Computed values

compound & space group & functional & remark & highest Γ-point phonon frequency [cm^-1] \\
\hline
MgAg8In2 & C2/m, monoclinic & DFT (PBEsol) & without LO-TO splitting & 231 \\